CuAu-I ordered In0.5Ga0.5As (#115), hydrogen at an interstitial site neighboring hydrogen at an interstitial site, In/Ga ordered on alternating (001) planes (real alloy mostly random), charge state 0, Cs symmetry | RPBE at r2SCAN's lattice | length of the defect's H-H bond from a single-k-point calculation in a supercell of 64 sites 0.756 Å
a Ga dangling bond (backed by three N) near the interface of SiO2 on GaN(1-100), 0.7 Å into the GaN from interface 2, total charge +1, reaction: Ga-H + H on an anion → bare Ga + H2 | r2SCAN (remark: one path at one site in one model; the reactants have a lower arrangement; not checked against measurements) | relative IS energy (reference: neutral dangling bond alone + H2 gas + hole at E_v of GaN) -1.96 eV
substitutional gallium (Ga_Si) near the interface in an amorphous SiO2-on-InGaZnO4 stack, both layers amorphous, site in the amorphous SiO2 film, 1.8 Å off interface 2, CN = 4 (O) | HSE06 (remark: one site in one model; a metastable level; involves a charge at which the stack's own anions bond to each other; not converged with the cell's size; this method missed its lab check) | +1/0 trap level above the valence band edge of amorphous InGaZnO4 0.93 eV | E_c − E(+1/0), amorphous InGaZnO4 1.69 eV | +1/0 trap level above the valence band edge of amorphous SiO2 1.98 eV | E_c − E(+1/0), amorphous SiO2 5.50 eV
α-cristobalite SiO2(101) surface with 4.9 single silanol groups/nm², reaction In-O-H* + Sn(NMe2)4 → In-O-Sn(NMe2)3* + HNMe2 (next cycle's ligand exchange; following O-H* + InMe3 → O-InMe2* + CH4 and then O-InMe2* + H2O → O-InMe(OH)* + CH4 and then O-InMe(OH)* + H2O → O-In(OH)2* + CH4; the grafted In is bonded to one O and one OH of the surface), cell area 1.63 nm² | r2SCAN+rVV10 (remark: the starting surface has a lower form) | vacuum-referenced highest occupied level of the unreacted slab -7.62 eV | vacuum-aligned lowest empty level of the slab before the surface reaction -2.60 eV | outward dipole moment of the cell at the transition state relative to the unreacted surface 0.49 e Å